formula, space group, case, functional, remark, result
NaPbIrH6, F-43m, -, optB88-vdW, -, electron band mass 0.48 m_e
Ca2NBr (11-20) surface, R-3m, 7.3 Å thick layer, DFT (LDA), -, EA 2.23 eV
BaPdP (11-20) surface, P63/mmc, 4.2 Å thick layer, DFT (r2SCAN), -, work function φ 2.67 eV
BaZn2GeSi, I4mm, "Ba-site La (La(Ba)), substituted fraction x = 1/5", DFT-PBEsol, -, ΔE_sub -0.21 eV
tavorite LiFeSO4F, -, "neutral missing S atom (v(S)), 32 atoms/cell", WC, doubtful, theoretical largest eigenvalue gap in the neighborhood of the Fermi level 0.574 eV; theoretical energy gap between occupied and unoccupied states 0.209 eV
HfSTe, P3m1, "two-dimensional (2D) nanosheet, 1L", DFT (r2SCAN), -, EA 4.60 eV
CoNiSi, Pnma, "Co-site Mo (Mo(Co)), dopant: Mo, 12.5%", DFT-PBEsol, -, DOS near E_F (about ±0.4 eV) 0.830 states/eV per atom
Sn2SSe2Te (110) surface, Imm2, 5.4 Å thick layer, hybrid DFT (HSE06), doubtful, theoretical E_gap 0.35 eV
TlHSnF6, P1, "neutral missing Tl atom (v(Tl)), relative to the pure elements, supercell of 36 atoms", DFT (LDA), doubtful: it includes the strain energy of another functional's geometry, formation energy 3.98 eV
MgBe7C4, P-43m, -, SG4, doubtful, one-third of the trace of the high-frequency dielectric tensor 7.355; zero-frequency electronic refractive index (directional average) 2.712
TiTa5NiPt, Pmm2, -, DFT (r2SCAN), -, crystallographic density D_x 15.18 g/cm^3; mean nearest-neighbour (NN) spacing 2.601 Å; lattice parameter a 5.102 Å; b-axis lattice constant 5.116 Å; unit cell dimension c 5.056 Å; average bond length from Pt to its 12 closest atoms 2.850 Å
Ca2AuN (110) surface, Cmcm, 10.3 Å thick layer, PET-OMat-S (machine-learned potential), -, surface energy γ 0.92 J/m²
VGa3, I4/mmm, "(100) surface, 5.5 Å film", DFT-PBEsol, -, surface energy γ 1.67 J/m²
Sr2Ca6RhAg, Fm-3m, "Sr-site La (La(Sr)), substituted fraction x = 1/8", DFT (r2SCAN), -, lattice parameter a 11.57 Å; ⟨d⟩ from the doped site to its 12 NNs 4.024 Å; relative change in mean atomic volume -0.855 %
In5SnSb3Te, P1, -, PBE0-1/3, -, theoretical largest eigenvalue gap in the neighborhood of the Fermi level 1.368 eV; theoretical energy gap between occupied and unoccupied states 1.368 eV
Ag2ClBr (010) surface, Fmm2, 11.8 Å thick layer, WC, doubtful: it includes the strain energy of another functional's geometry, surface energy γ 0.11 J/m²